Simulation summary

At the RPBE on r2SCAN geometries level, one impact of a neutral 6.8 eV Xe atom on clean Pt(111) surface (polar angle of incidence 30°, impact parameters of 1.76 Å and 1.02 Å with respect to two first-layer Pt atoms, surface temperature 0 K, evaluated when the force on the projectile peaks) (remark: not checked against measurements; one trajectory, not a mean) shows a potential energy referenced to the undisturbed surface and a distant projectile of 3.33 eV.
According to r2SCAN+rVV10 on r2SCAN geometries, one impact of a neutral 15 eV He atom on bare W(100) (incident along the normal, on a line that passes 0.93 Å from W at the top and 1.44 Å from W 1.5 Å below the top, slab at 0 K, at the moment of the greatest force on the projectile) (remark: not checked against measurements; one trajectory, not a mean) has a potential energy referenced to the undisturbed surface and a distant projectile of 10.63 eV.
At the PBEsol on r2SCAN geometries level, one impact of a neutral 5 eV H atom on chlorine-terminated silicon (100) in the 2×1 reconstruction (one Cl at each end of every dimer) (incident along the normal, on a line that passes 1.91 Å from Si 1.2 Å below the top and 0.14 Å from Si 2.5 Å below the top, slab at 0 K, at the moment of the greatest force on the projectile) (remark: not checked against measurements; one trajectory, not a mean) shows a potential energy referenced to the undisturbed surface and a distant projectile of 4.59 eV.
According to RPBE on r2SCAN geometries, one impact of a neutral 14 eV Ar atom on C(0001) (graphite) (polar angle of incidence 45°, impact parameters of 1.47 Å and 0.92 Å with respect to two first-layer C atoms, surface temperature 0 K, evaluated when the force on the projectile peaks) (remark: not checked against measurements; one trajectory, not a mean) has a potential energy referenced to the undisturbed surface and a distant projectile of 5.05 eV.